L12 SnPt3 in Pm-3m, Ni_Sn, site fraction 1/8 by r²SCAN -> average DOS within approximately ±0.4 eV of the Fermi level 0.513 states/eV per atom, spin polarization near the Fermi level -23.24 %, maximum local spin moment 1.264 μB
Sc5SiS4 in I4/m, Ni_Si, site fraction 1/4 by GGA-PBEsol -> average DOS within approximately ±0.4 eV of the Fermi level 0.404 states/eV per atom